First-principles data

[vdW-DF2] AlB2-type yttrium diboride [#191]: resistivity times mean free path, ρλ (along c) = 14.47 10⁻¹⁶ Ω m²
[r2SCAN meta-GGA] Ni3AuSn2 [#164]: resistivity times mean free path, ρλ (along c) = 13.83 10⁻¹⁶ Ω m²
[GGA-PBEsol] Lu2SbO2 [I4/mmm], on the lattice of La2SbO2: resistivity times mean free path, ρλ (along c) = 17170 10⁻¹⁶ Ω m²
[r2SCAN meta-GGA] La3Ge [#139], cell parameters taken from La3Sn: resistivity times mean free path, ρλ (along c) = 15.46 10⁻¹⁶ Ω m²
[GGA-PBEsol] BaCuZnGa2 [#119], cell parameters taken from BaAuZnGa2: resistivity times mean free path, ρλ (along c) = 16.57 10⁻¹⁶ Ω m²
[GGA-PBEsol] cobalt(II) selenide [#194]: resistivity times mean free path, ρλ (along c) = 5.769 10⁻¹⁶ Ω m²
[r2SCAN meta-GGA] Y2PtNi [#123]: resistivity times mean free path, ρλ (along c) = 9.353 10⁻¹⁶ Ω m²
[r2SCAN meta-GGA] RhNi2Al3 [#123]: resistivity times mean free path, ρλ (along c) = 9.811 10⁻¹⁶ Ω m²
[r2SCAN meta-GGA] Ca3Ag2Ge [#123]: resistivity times mean free path, ρλ (along c) = 30.02 10⁻¹⁶ Ω m²
[r2SCAN meta-GGA] YRu2Cu2C [#123]: resistivity times mean free path, ρλ (along c) = 14.11 10⁻¹⁶ Ω m²
[r2SCAN meta-GGA] Ti2WAl3 [P-3m1]: resistivity times mean free path, ρλ (along c) = 11.96 10⁻¹⁶ Ω m²
[r2SCAN meta-GGA] Sc3RuAg2 [#123], cell parameters taken from Sc3RuPt2: resistivity times mean free path, ρλ (along c) = 8.503 10⁻¹⁶ Ω m²
[GGA-PBEsol] LaAu2ZnGa [I-4m2]: resistivity times mean free path, ρλ (along c) = 19.05 10⁻¹⁶ Ω m²
[r2SCAN meta-GGA] Zr4NiSn [#97], cell parameters taken from Zr4NiGe: resistivity times mean free path, ρλ (along c) = 15.03 10⁻¹⁶ Ω m²
[r2SCAN meta-GGA] LaZnGe [P6/mmm]: resistivity times mean free path, ρλ (along c) = 15.93 10⁻¹⁶ Ω m²
[r2SCAN meta-GGA] Ru3InSi2 [P4/mmm]: resistivity times mean free path, ρλ (along c) = 17.11 10⁻¹⁶ Ω m²
[r2SCAN meta-GGA] Mg2YPd3 [#123]: resistivity times mean free path, ρλ (along c) = 8.898 10⁻¹⁶ Ω m²
[r2SCAN meta-GGA] Ba2AuCuP2 [#187]: resistivity times mean free path, ρλ (along c) = 195.4 10⁻¹⁶ Ω m²
[GGA-PBEsol] TaRu2RhAl2 [#99] (remark: doubtful): resistivity times mean free path, ρλ (along c) = 58.65 10⁻¹⁶ Ω m²
[GGA-PBEsol] Pd2Al [I4/mmm]: resistivity times mean free path, ρλ (along c) = 9.666 10⁻¹⁶ Ω m²
[GGA-PBEsol] VPd [P4/nmm], on the lattice of TaPd: resistivity times mean free path, ρλ (along c) = 21.05 10⁻¹⁶ Ω m²
[GGA-PBEsol] Ga2NAs [#160], pressure: 3 GPa (remark: doubtful: two programs disagree under PBEsol): resistivity times mean free path, ρλ (along c) = 96.50 10⁻¹⁶ Ω m²
[r2SCAN meta-GGA] MgCuInSn [P3m1]: resistivity times mean free path, ρλ (along c) = 17.84 10⁻¹⁶ Ω m²
[GGA-PBEsol] MgSn [#187]: resistivity times mean free path, ρλ (along c) = 8.036 10⁻¹⁶ Ω m²